Q: What does PET-OMAD-S (machine-learned potential) give for MgBeSi2As4 in I-4?
A: The isotropic aggregate VS is 3.092 km/s and the θD^el is 371.1 K.

Task: estimate the rVV10 result for GeAs4STe6 in P-3m1.
Answer: V/N 28 A^3/atom

Task: estimate the DFT (r2SCAN) result for PtAg5 in P4/mmm.
Answer: average DOS within approximately ±0.2 eV of the Fermi level 0.310 states/eV per atom, ħω_p (directional average) 7.452 eV, Drude plasma frequency for light polarized in the basal plane 7.748 eV, bare c-axis plasma frequency ωp,c 6.822 eV, ⟨ρλ⟩ (orientational average) 9.992 10⁻¹⁶ Ω m² and product of resistivity and electron mean free path in the ab plane 8.961 10⁻¹⁶ Ω m²

Q: What does AM05 give for RbLi2ScSb2 in P-3m1?
A: The calculated bandgap energy is 0.4 eV.

Q: What does rVV10 give for copper diselenite in C2/c (remark: not the ground state; doubtful: the cells may be in different spin or electronic states, so their differences needn't come from the stated change)?
A: The maximum phonon frequency at Γ (simulation cell) is 777.0 cm-1.

Q: What does DD-RSH-CAM give for ScSbSe3 in P2_1/m (uniaxially strained by -2% along [100])?
A: The calculated direct band gap is 1.607 eV.

Task: estimate the optB86b-vdW result for Ti3Ru3GeSi2 in P-62m.
Answer: average DOS within approximately ±0.2 eV of the Fermi level 0.591 states/eV per atom

Q: What does r2SCAN+rVV10 give for BaCuZnIn in R3m?
A: The average DOS within approximately ±0.2 eV of the Fermi level is 0.678 states/eV per atom and the ⟨vF⟩ is 4.356 10⁵ m/s.

Q: What does DFT (LDA) give for MgCdAg2Sc2Te6 in P1 (remark: doubtful: it includes the strain energy of another functional's geometry)?
A: The enthalpy of formation is -0.6 eV/atom.

Q: What does DFT-PBEsol give for Pd3Al2GaO6 in C2/m?
A: The V/N is 11 A^3/atom.

Task: estimate the DFT-PBEsol result for ZnLa2VO6 in R-3.
Answer: average DOS within approximately ±0.2 eV of the Fermi level 0.484 states/eV per atom, electron spin polarization in an energy window around EF 100 % and max. atomic spin moment ms 0.787 Bohr magnetons

Task: estimate the hybrid DFT (HSE06) result for Pt6ZnSb in Fm-3m.
Answer: V/N 16 A^3/atom

Task: estimate the WC result for scheelite calcium tungstate.
Answer: calculated direct band gap 4.268 eV

Task: estimate the DFT-PBEsol result for Ba2C in P4/nmm.
Answer: V/N 45 A^3/atom

Q: What does DFT (r2SCAN) give for SrCaNI in P-3m1 (-1% equibiaxial strain in (0001)) (remark: without LO-TO splitting)?
A: The maximum zone-center phonon frequency (no LO-TO splitting) is 454 cm-1.

Task: estimate the DFT-PBEsol result for Au2AlBSe4 in I-4.
Answer: min. optical phonon freq. at Γ (imag. as negative) -25.31 cm-1

Task: estimate the hybrid DFT (HSE06) result for HfTi2Au2NiAl3 in Amm2 (keeping the HfTi2Rh2NiAl3 lattice).
Answer: calculated bandgap energy 0.0 eV

Q: What does DFT-PBEsol give for In4GaP5 in I-4?
A: The enthalpy of formation is -0.2 eV/atom.

Task: estimate the TASK result for Ag2CdGeSeS3 in Cm.
Answer: calculated bandgap energy 1.5 eV

Task: estimate the DFT (r2SCAN) result for Sr3Sc2Au2O5Se2 in I4/mmm.
Answer: density 6.858 g cm⁻³, mean nearest-neighbor separation 2.388 Å, cell length a 4.127 Å, cell length c 28.00 Å and average nearest-neighbor distance at the 4-coordinate Au site 2.795 Å

Q: What does DFT (r2SCAN) give for Ba2Ag3Ga in Pmm2?
A: The average DOS within approximately ±0.2 eV of the Fermi level is 0.596 states/eV per atom.

Q: What does DFT (r2SCAN) give for KYS2 in P-3m1 (on the lattice of KBiS2) (remark: without LO-TO splitting)?
A: The maximum zone-center phonon frequency (no LO-TO splitting) is 261 cm-1.

Q: What does DFT-PBEsol give for CuHg2InSe4 in I-4?
A: The bulk elastic modulus is 57 GPa.

Task: estimate the r2SCAN+D4 result for 8H-zinc sulfide ((11-20) biaxial strain, ε∥ = +1.6%, ε⊥ = 0).
Answer: direction-averaged optical dielectric constant 5.422 and directionally averaged long-wavelength refractive index 2.329
When unstrained ZnS (sphalerite, F-43m) is measured, the electronic permittivity is 5.2 and the refractive index is 2.37 (at 589 nm, mineral).

Task: estimate the hybrid DFT (HSE06) result for MoNi4 in I4/m (+3% biaxial strain in the (001) plane).
Answer: min. optical phonon freq. at Γ (imag. as negative) 177.2 cm-1

Q: What does DD-RSH-CAM give for MgLa2HfO6 in C2/m?
A: The calculated direct band gap is 6.872 eV.

Task: estimate the DFT-PBEsol result for Rb2ZrF4Cl2 in C2/m.
Answer: V/N 22 A^3/atom

Task: estimate the evGW@r2SCAN result for MgSnBr6 in R-3 (+1.5% equibiaxial strain in (0001)).
Answer: calculated bandgap energy 3.5 eV

Task: estimate the MACE-MPA-0 (machine-learned potential) result for Sb2Te5 in Fdd2 (remark: without LO-TO splitting).
Answer: maximum zone-center phonon frequency (no LO-TO splitting) 170 cm-1

Task: estimate the DFT (r2SCAN) result for Zn4As2IBr in I-4.
Answer: V/N 26 A^3/atom

Q: What does DFT-PBEsol give for Cd2CuInS4 in I-42m (keeping the Mg2CuInS4 lattice)?
A: The calculated bandgap energy is 0.4 eV.

Q: What does hybrid DFT (HSE06) give for LaTaO4 in I41/amd?
A: The min. optical phonon freq. at Γ (imag. as negative) is 83.34 cm-1.